Simulation summary

LDA on r²SCAN+rVV10 geometries gives an isolated slab with 2 metal-atom layers built from bulk P42/nmc ZrO2 in the (110) orientation (orientation given in the axes of a 3.6 × 3.6 × 5.2 Å cell, both faces clean, constrained to its original symmetry) (remark: not checked against measurements; keeps its phase only while its symmetry is held) a surface energy γ (mean of both faces) of 2.83 J m-2, a relative energy ΔE referenced to monoclinic P21/c bulk of 2394.4 meV per cation and an absolute difference in E_vac between the top and bottom surfaces of 0.00 eV.
LDA on r²SCAN+rVV10 geometries predicts that a freestanding Hf0.5Zr0.5O2 membrane with (101) faces and 7 cation layers, derived from the monoclinic P21/c polymorph (alternating Hf and Zr planes, bare surfaces) (remark: not checked against measurements) has a surface energy γ (mean of both faces) of 1.94 J m-2, a relative energy ΔE referenced to monoclinic P21/c bulk of 710.0 meV per cation and an absolute difference in E_vac between the top and bottom surfaces of 0.01 eV.
r²SCAN on r²SCAN+rVV10 geometries predicts that a freestanding HfO2 membrane with (110) faces and 2 cation layers, derived from the centrosymmetric Pbcn polymorph (Miller indices referred to a 4.9 × 5.7 × 5.2 Å cell, clean surface) (remark: not checked against measurements) has a surface energy γ (mean of both faces) of 1.52 J m-2, a relative energy ΔE referenced to monoclinic P21/c bulk of 1024.3 meV per cation, a parent bulk phase energy with the monoclinic (P21/c) bulk set to zero of 92.7 meV per cation and an absolute difference in E_vac between the top and bottom surfaces of 0.00 eV.